Formula & Functional & Result \\
\hline
Si migration along O-Si⁴⁺-O in amorphous SiO2 containing an oxygen vacancy (around site 13, Si-O-Si angles 120° and 151°) & HSE06 (VASP, on a learned potential's structure) & formation energy referenced to the atom in crystalline Si 4.63 eV; reaction energy ΔE for the diffusion step 0.140 eV; diffusion barrier 1.38 eV \\
B hopping along Si⁰-Si¹⁺-O at a Si(001)/SiO2 interface, model A (entry 29: Si-Si 2.37 Å, Si-O-Si 141°) at -1.2% strain & r2SCAN (VASP, relaxed, arrangements: 3, repeats: 2x1x1) & formation energy referenced to the atom in crystalline Si 3.20 eV \\